Crystal & Space group & System & Theory & Remark & Result \\
\hline
Cd$_3$ZnSeTe$_3$ & R3m, #160 & - & SCAN & - & harmonic mean of the directional hole effective masses 0.205 mₑ \\
VSSe & - & sheet & HSE06 hybrid DFT & doubtful: this k-mesh is coarse for a metal & vacuum work function 4.70 eV \\
As$_2$SeS$_2$ & - & sheet, strained +2% along both in-plane axes & BLYP & - & conduction band minimum below the vacuum level 3.44 eV \\
TaW$_6$Mo & P2/m, #10 & biaxial ε$_∥$ = +2%, (001) plane & PET-OMAD-S (machine-learned potential) & - & strain-induced change in total energy 16.12 meV/atom; average of the two in-plane principal stresses (tension taken as positive) 8.057 GPa \\